DFT results

beta-Ga2O3, Se_{O}, threefold O site, two Ga_oct neighbors, charge +2, off-center Se, free-carrier scattering neglected, 1e20 cm⁻³ defects, b < c < a axis convention by HSE06 (partly with r2SCAN force constants) + T-matrix and Boltzmann transport (remark: the same calculation in r2SCAN missed its lab check on dopants that give free carriers; the defect's scattering is probably a little low) => a-axis phonon thermal conductivity at 300 K 9.60 W/(m·K), lattice thermal conductivity along the b axis at 300 K 13.8 W/(m·K), lattice thermal conductivity perpendicular to the ab plane at 300 K 12.6 W/(m·K)